We ran transition-state theory on rev-vdW-DF2//r2SCAN+rVV10 on the reaction [C5HF6O2]* + Ru(tmm)(CO)3 → [C5HF6O2]Ru(tmm)(CO)2* + CO (Ru(tmm)(CO)3 = tricarbonyl(trimethylenemethane)ruthenium) at a full inhibitor layer of hexafluoroacetylacetone (enol) (bound by Hhfac + NH2* → C5HO2F6* + NH3; 1.7 per nm²) on amorphous Si3N4 with 4.3 NH2 and 4.3 NH per nm² (1.16 nm² cell, gas at 10 Pa) (remark: not checked against measurements; its edge-sharing tetrahedra may be unusually reactive; one patch of a glass that a learned potential made; the slab has a lower form; with estimated vibrations) and found that its Arrhenius activation energy of the reaction from the adsorbed state (250 °C) is 2.19 eV, its log10 of the rate constant of the reaction from the adsorbed state in s⁻¹ (250 °C) is -7.6, its log10 of the reverse rate constant in s⁻¹ (250 °C) is 8.8 and its log10 of the reaction probability per collision (250 °C) is -22.1.
When the reaction Mo(PhEt)2 → C16H19Mo* + H* (by C-H scission; Mo(PhEt)2 = bis(ethylbenzene)molybdenum) at a full inhibitor layer of acetylacetone (enol) (bound by Hacac → C5H7O2* + ½ H2; 2.7 per nm²) on bare W(110) (1.48 nm² cell, gas at 10 Pa) is calculated with transition-state theory on optB88-vdW//r2SCAN+rVV10 (remark: not checked against measurements; an unconfirmed saddle; with estimated vibrations), the Arrhenius activation energy of the reaction from the adsorbed state (250 °C) is 1.49 eV, the log10 of the rate constant of the reaction from the adsorbed state in s⁻¹ (250 °C) is -2.7, the log10 of the reverse rate constant in s⁻¹ (250 °C) is 11.3 and the log10 of the reaction probability per collision (250 °C) is -13.2.
We ran transition-state theory on HSE06-D3(BJ)//r2SCAN+rVV10 on the reaction [C2H3O2]* + Ru(tmm)(CO)3 → [C2H3O2]Ru(tmm)(CO)2* + CO (Ru(tmm)(CO)3 = tricarbonyl(trimethylenemethane)ruthenium) at a full inhibitor layer of acetic acid (bound by AcOH + OH* → C2H3O2* + H2O; 6.7 per nm²) on a-HfO2 with an OH site density of 6.7 sites/nm² (1.19 nm² cell, gas at 10 Pa) (remark: not checked against measurements; an unconfirmed saddle; one patch of a glass that a learned potential made; with estimated vibrations) and found that its Arrhenius activation energy of the reaction from the adsorbed state (250 °C) is 1.95 eV, its log10 of the rate constant of the reaction from the adsorbed state in s⁻¹ (250 °C) is -5.6, its log10 of the reverse rate constant in s⁻¹ (250 °C) is 5.0 and its log10 of the reaction probability per collision (250 °C) is -18.0.
We ran transition-state theory on optB88-vdW//r2SCAN+rVV10 on the reaction MoO2Br2 → MoO2Br* + Br* on bare TiN(100) (1.16 nm² cell, gas at 10 Pa) (remark: r2SCAN+rVV10 missed its lab check on sticking probabilities) and found that its Arrhenius activation energy of the reaction from the adsorbed state (250 °C) is 0.64 eV, its log10 of the rate constant of the reaction from the adsorbed state in s⁻¹ (250 °C) is 6.4, its log10 of the reverse rate constant in s⁻¹ (250 °C) is 10.9 and its log10 of the forward rate per site in s⁻¹, ignoring the reverse reaction (250 °C) is 4.1.
When the reaction O-H* + GaMe3 → O-GaMe2* + CH4 (GaMe3 = trimethylgallium) at a full inhibitor layer of (dimethylamino)trimethylsilane (bound by SiMe3(NMe2) + H* → SiC3H9* + C2H7N; 2.7 per nm²), less one molecule per cell, on a-Al2O3 with an OH site density of 7.2 sites/nm² (1.11 nm² cell, gas at 10 Pa) is calculated with transition-state theory on optB88-vdW//r2SCAN+rVV10 (remark: not checked against measurements; one patch of a glass that a learned potential made; the slab has a lower form; with estimated vibrations), the Arrhenius activation energy of the reaction from the adsorbed state (250 °C) is 0.39 eV, the log10 of the rate constant of the reaction from the adsorbed state in s⁻¹ (250 °C) is 9.4, the log10 of the reverse rate constant in s⁻¹ (250 °C) is -6.9, the Arrhenius activation energy of desorption of the gaseous product (250 °C) is 0.24 eV, the log10 of the rate constant of desorption of the gaseous product in s⁻¹ (250 °C) is 10.1 and the log10 of the reaction probability per collision (250 °C) is 0.0.
When the reaction SiH4 → SiH3* + H* (opening one of the surface's Si-Si bonds) on 2×1-reconstructed Si(100) with both atoms of each dimer terminated by one H apiece (1.18 nm² cell, gas at 10 Pa) is calculated with transition-state theory on HSE06-D3(BJ)//r2SCAN+rVV10 (remark: r2SCAN+rVV10 missed its lab check on sticking probabilities), the Arrhenius activation energy of the reaction from the adsorbed state (250 °C) is 2.26 eV, the log10 of the rate constant of the reaction from the adsorbed state in s⁻¹ (250 °C) is -9.6, the log10 of the reverse rate constant in s⁻¹ (250 °C) is -9.3 and the log10 of the reaction probability per collision (250 °C) is -21.7.
We ran transition-state theory on HSE06-D3(BJ)//r2SCAN+rVV10 on the reaction O-H* + MoOCl4 → O-MoOCl3* + HCl on native copper oxide modeled as Cu2O(100) with 5.6 bridging OH nm⁻² (1.43 nm² cell, gas at 10 Pa) (remark: r2SCAN+rVV10 missed its lab check on sticking probabilities; a spin crossing wasn't calculated; an electron probably moves on adsorption; its electronic state is in doubt; with estimated vibrations) and found that its Arrhenius activation energy of the reaction from the adsorbed state (250 °C) is 0.66 eV and its log10 of the rate constant of the reaction from the adsorbed state in s⁻¹ (250 °C) is 6.2.
When the reaction Cl* + SiMe3(NMe2) → NMe2* + SiMe3Cl (SiMe3(NMe2) = (dimethylamino)trimethylsilane) on low-cristobalite SiO2(101) carrying 4.9 surface-bound Cl per nm² (1.63 nm² cell, gas at 10 Pa) is calculated with transition-state theory on rev-vdW-DF2//r2SCAN+rVV10 (remark: this method missed its lab check on sticking probabilities), the Arrhenius activation energy of the reaction from the adsorbed state (250 °C) is 1.67 eV, the log10 of the rate constant of the reaction from the adsorbed state in s⁻¹ (250 °C) is -6.9, the log10 of the reverse rate constant in s⁻¹ (250 °C) is -8.0 and the log10 of the reaction probability per collision (250 °C) is -20.8.
When the reaction HfCl4 → HfCl3* + Cl* at a full inhibitor layer of aniline (bound by aniline + OH* → C6H6N* + H2O; 3.6 per nm²) on wurtzite CoO(0001) with 5.7 bridging OH per nm² (a model of native cobalt oxide) (1.40 nm² cell, gas at 10 Pa) is calculated with transition-state theory on r2SCAN+rVV10 (remark: not checked against measurements; from a constrained structure, not a true saddle; the constraint may raise the top; with estimated vibrations), the Arrhenius activation energy of the reaction from the adsorbed state (250 °C) is 0.41 eV, the log10 of the prefactor of the reaction from the adsorbed state in s⁻¹ (250 °C) is 13.1, the log10 of the rate constant of the reaction from the adsorbed state in s⁻¹ (250 °C) is 9.2 and the log10 of the reaction probability per collision (250 °C) is 0.0.
When the reaction [C4H10O3P]H* + HfCl4 → [C4H10O3P]HfCl3* + HCl at a full inhibitor layer of butylphosphonic acid (bound by BuPO3H2 + OH* → PC4H10O3* + H2O; 3.4 per nm²), less one molecule per cell, on a-TiO2 with an OH site density of 4.1 sites/nm² (1.46 nm² cell, gas at 10 Pa) is calculated with transition-state theory on optB88-vdW//r2SCAN+rVV10 (remark: not checked against measurements; an unconfirmed saddle; one patch of a glass that a learned potential made; the reference layer relaxed to a lower form; with estimated vibrations), the Arrhenius activation energy of the reaction from the adsorbed state (250 °C) is 0.67 eV, the log10 of the rate constant of the reaction from the adsorbed state in s⁻¹ (250 °C) is 6.7, the log10 of the reverse rate constant in s⁻¹ (250 °C) is 11.5 and the log10 of the reaction probability per collision (250 °C) is 0.0.
We ran transition-state theory on optB88-vdW//r2SCAN+rVV10 on the reaction Mo(CO)6 → Mo(CO)5* + CO* on clean molybdenum (110) surface (1.12 nm² cell, gas at 10 Pa) (remark: r2SCAN+rVV10 missed its lab check on sticking probabilities; a higher saddle may lie on the way; the adsorbed molecule has a nearly broken bond) and found that its Arrhenius activation energy of the reaction from the adsorbed state (250 °C) is 0.18 eV and its log10 of the rate constant of the reaction from the adsorbed state in s⁻¹ (250 °C) is 10.8.
We ran transition-state theory on optB88-vdW//r2SCAN+rVV10 on the reaction Hf(NMe2)4 → C8H23HfN4* + H* (by C-H scission; Hf(NMe2)4 = tetrakis(dimethylamido)hafnium) at a full inhibitor layer of butanethiol (bound by BuSH → C4H9S* + ½ H2; 5.7 per nm²) on clean ruthenium (0001) surface (1.57 nm² cell, gas at 10 Pa) (remark: not checked against measurements; a surface atom is drawn up, over an unknown barrier; from a constrained structure, not a true saddle; with estimated vibrations) and found that its Arrhenius activation energy of the reaction from the adsorbed state (250 °C) is 4.74 eV, its log10 of the rate constant of the reaction from the adsorbed state in s⁻¹ (250 °C) is -37.0 and its log10 of the reaction probability per collision (250 °C) is -49.9.
We ran transition-state theory on optB88-vdW//r2SCAN+rVV10 on the reaction [C6H6N]* + Ru(tmm)(CO)3 → [C6H6N]Ru(tmm)(CO)2* + CO (Ru(tmm)(CO)3 = tricarbonyl(trimethylenemethane)ruthenium) at a full inhibitor layer of aniline (bound by aniline + OH* → C6H6N* + H2O; 3.8 per nm²) on non-crystalline RuO2 skin on Ru(0001) carrying 3.8 OH groups per nm² (native oxide of ruthenium, modelled) (1.57 nm² cell, gas at 10 Pa) (remark: not checked against measurements; from a constrained structure, not a true saddle; its electronic state is in doubt; one patch of a glass that a learned potential made; with estimated vibrations) and found that its Arrhenius activation energy of the reaction from the adsorbed state (250 °C) is 3.45 eV, its log10 of the rate constant of the reaction from the adsorbed state in s⁻¹ (250 °C) is -20.8 and its log10 of the reaction probability per collision (250 °C) is -33.2.
We ran transition-state theory on ωB97M-V//r2SCAN+rVV10 on the reaction O-H* + Hf(NO3)4 → O-Hf(NO3)3* + HNO3 on amorphous Ta2O5 with 4.7 OH per nm² (1.27 nm² cell, gas at 10 Pa) (remark: r2SCAN+rVV10 missed its lab check on sticking probabilities; one patch of a glass that a learned potential made; the saddle may be that of another motion; the slab has a lower form) and found that its Arrhenius activation energy of the reaction from the adsorbed state (250 °C) is 1.43 eV, its log10 of the rate constant of the reaction from the adsorbed state in s⁻¹ (250 °C) is 0.1, its log10 of the reverse rate constant in s⁻¹ (250 °C) is 12.0 and its log10 of the reaction probability per collision (250 °C) is 0.0.
When the reaction O-H* + Si(nPr)(OMe)3 → O-Si(nPr)(OMe)2* + MeOH (Si(nPr)(OMe)3 = trimethoxy(propyl)silane) on a-MoO3 with 4.1 OH/nm² (Mo native oxide model) (1.46 nm² cell, gas at 10 Pa) is calculated with transition-state theory on HSE06-D3(BJ)//r2SCAN+rVV10 (remark: r2SCAN+rVV10 missed its lab check on sticking probabilities; a lower path may exist; one patch of a glass that a learned potential made), the Arrhenius activation energy of the reaction from the adsorbed state (250 °C) is 0.98 eV, the log10 of the rate constant of the reaction from the adsorbed state in s⁻¹ (250 °C) is 2.4, the log10 of the reverse rate constant in s⁻¹ (250 °C) is 2.4 and the log10 of the reaction probability per collision (250 °C) is -7.6.
When the reaction Ge-H* + Ru(tmm)(CO)3 → Ge-Ru(CO)3(tmm·H)* (Ru(tmm)(CO)3 = tricarbonyl(trimethylenemethane)ruthenium) on H-covered Si0.5Ge0.5(100)-(2×1) in which both atoms of every dimer carry one H each (1.22 nm² cell, gas at 10 Pa) is calculated with transition-state theory on r2SCAN+rVV10 (remark: this method missed its lab check on sticking probabilities; from a constrained structure, not a true saddle; one random arrangement of the alloy; with estimated vibrations), the Arrhenius activation energy of the reaction from the adsorbed state (250 °C) is 1.41 eV, the log10 of the prefactor of the reaction from the adsorbed state in s⁻¹ (250 °C) is 12.2, the log10 of the rate constant of the reaction from the adsorbed state in s⁻¹ (250 °C) is -1.4, the log10 of the reverse rate constant in s⁻¹ (250 °C) is -6.0 and the log10 of the reaction probability per collision (250 °C) is -15.2.
When the reaction O-H* + SiMe3(NMe2) → O-SiMe3* + HNMe2 (SiMe3(NMe2) = (dimethylamino)trimethylsilane) on amorphous InGaZnO4 with 6.9 OH per nm² (1.16 nm² cell, gas at 10 Pa) is calculated with transition-state theory on rev-vdW-DF2//r2SCAN+rVV10 (remark: this method missed its lab check on sticking probabilities; one patch of a glass that a learned potential made; the slab has a lower form), the Arrhenius activation energy of the reaction from the adsorbed state (250 °C) is 0.67 eV, the log10 of the rate constant of the reaction from the adsorbed state in s⁻¹ (250 °C) is 6.1, the log10 of the reverse rate constant in s⁻¹ (250 °C) is -0.2 and the log10 of the reaction probability per collision (250 °C) is -5.5.
We ran transition-state theory on ωB97M-V//r2SCAN+rVV10 on the reaction C6H11O* + H2O → C6H12O + OH* at a full inhibitor layer of 3-hexyne (bound by hexyne + H* → C6H11*; 3.0 per nm²) on hydroxylated monoclinic ZrO2 (-111) surface with a bridging OH density of 4.5 nm⁻² (1.33 nm² cell, gas at 10 Pa) (remark: r2SCAN+rVV10 missed its lab check on layers' densities and losses; the top comes before the co-reactant splits) and found that its Arrhenius activation energy of the reaction from the adsorbed state (250 °C) is 1.58 eV, its log10 of the rate constant of the reaction from the adsorbed state in s⁻¹ (250 °C) is -2.3, its log10 of the reverse rate constant in s⁻¹ (250 °C) is 5.9 and its log10 of the reaction probability per collision (250 °C) is -8.3.
When the reaction HfCl4 → HfCl3* + Cl* at a full inhibitor layer of ethanol (bound by EtOH → C2H5O* + ½ H2; 5.4 per nm²) on bare Co(0001) (1.47 nm² cell, gas at 10 Pa) is calculated with transition-state theory on r2SCAN+rVV10 (remark: not checked against measurements; from a constrained structure, not a true saddle; the inhibitors move aside, over an unknown barrier; the top may be a constrained point on the way into the layer; with estimated vibrations), the Arrhenius activation energy of the reaction from the adsorbed state (250 °C) is 0.38 eV, the log10 of the prefactor of the reaction from the adsorbed state in s⁻¹ (250 °C) is 12.1, the log10 of the rate constant of the reaction from the adsorbed state in s⁻¹ (250 °C) is 8.4, the log10 of the reverse rate constant in s⁻¹ (250 °C) is 3.1 and the log10 of the forward rate per site in s⁻¹, ignoring the reverse reaction (250 °C) is -1.4.
We ran transition-state theory on rev-vdW-DF2//r2SCAN+rVV10 on the reaction GeH4 → GeH3* + H* on clean germanium (100) surface with p(2×2) ordering of buckled dimers (1.28 nm² cell, gas at 10 Pa) (remark: this method missed its lab check on sticking probabilities; a lower path may exist) and found that its Arrhenius activation energy of the reaction from the adsorbed state (250 °C) is 0.54 eV, its log10 of the rate constant of the reaction from the adsorbed state in s⁻¹ (250 °C) is 7.0, its log10 of the reverse rate constant in s⁻¹ (250 °C) is -0.9 and its log10 of the forward rate per site in s⁻¹, ignoring the reverse reaction (250 °C) is -1.2.
When the reaction Hf(OtBu)4 → C16H35HfO4* + H* (by C-H scission; Hf(OtBu)4 = tetrakis(tert-butoxo)hafnium) at a full inhibitor layer of butanethiol (bound by BuSH → C4H9S* + ½ H2; 6.1 per nm²) on clean copper (111) surface (1.48 nm² cell, gas at 10 Pa) is calculated with transition-state theory on rev-vdW-DF2//r2SCAN+rVV10 (remark: not checked against measurements; a surface atom is drawn up, over an unknown barrier; from a constrained structure, not a true saddle; with estimated vibrations), the Arrhenius activation energy of the reaction from the adsorbed state (250 °C) is 4.04 eV, the log10 of the rate constant of the reaction from the adsorbed state in s⁻¹ (250 °C) is -27.4 and the log10 of the reaction probability per collision (250 °C) is -44.4.